{"compound": "interstitial Ni in a-SiCN:H with 21 at.% H", "system": "q = +1, average of the lowest-energy sites of the cells", "method": "r²SCAN", "remark": "this method missed its lab check; the glass is a bond-switching model; the guest binds to a flaw of the glass in some cells", "nearest-neighbor distance of Ni [Å]": 2.02}
{"compound": "single Ti adatom on monolayer MoTe2", "method": "transition-state theory on r2SCAN+rVV10", "remark": "this method missed its lab check on barriers", "hopping rate per path in the easiest direction at 25 °C [s⁻¹]": 2.1e+06, "hopping rate per path in the easiest direction at 100 °C [s⁻¹]": 4.1e+07, "hopping rate per path in the easiest direction at 250 °C [s⁻¹]": 1.2e+09, "hopping rate per path in the easiest direction at 400 °C [s⁻¹]": 7.9e+09}
{"compound": "I/Al(100) with 3.1 I atoms nm⁻² adsorbed on the originally clean surface", "system": "cell area 1.27 nm²", "method": "r2SCAN+rVV10", "remark": "a rebuilt layer, which a real surface needn't reach; from a provisional projection", "average ICOHP of the intact Al–Al back bonds before surface modification, for a lifted surface Al that binds 1 added I [eV]": -2.57, "avg. ICOHP, intact back bonds to Al (modified surface, lifted surface Al bonded to 1 added I) [eV]": -2.95}
{"compound": "amorphous oxide of Ga and Zn in the atomic ratio 1:5", "system": "Ga atom (bonded to 4 O; 3.84 Å from the defect) at an O vacancy holding one H (charge -1; as H on metal; the missing O was bonded to 2 Ga and 1 Zn; nearest metals Ga at 1.4 Å, Ga at 1.6 Å, Zn at 1.7 Å, Zn at 3.2 Å and Zn at 3.3 Å)", "method": "HSE06 on r2SCAN geometries", "remark": "such values missed their lab check; a learned potential made the glass; it may ionize in a larger cell; metals trap two of the electrons, and in HSE06 such forms are almost never as stable as charge +1", "⁷¹Ga QCC (C_Q) [MHz]": -23.7}